Within HSE06 on r2SCAN geometries, an In atom (neighbours O at 2.12, 2.12, 2.16, 2.16, 2.18 and 2.57 Å; nearest metal Ga at 2.86 Å; 4.51 Å from the defect) at an O vacancy (charge +1; the missing O was bonded to 1 In, 1 Ga and 2 Zn; nearest metals Ga at 1.9 Å, Zn at 2.0 Å, Zn at 2.3 Å, In at 2.5 Å and Zn at 3.0 Å) in a-InGaZnO4 (cooling rate 3 K/ps) (remark: not checked against measurements; a learned potential made the glass; this method's Ga and In couplings were 30 to 70% too small in two measured radicals; the isotropic part lacks core polarization; this form is never the stable one in HSE06) is found to have an a_iso(¹¹⁵In) of 88.4 MHz, a ¹¹⁵In A-tensor principal value (smallest by absolute value) of 86.7 MHz, an A_mid(¹¹⁵In) (hyperfine principal value of intermediate magnitude) of 87.1 MHz and a strongest principal hyperfine coupling to the indium-115 nucleus of 91.3 MHz.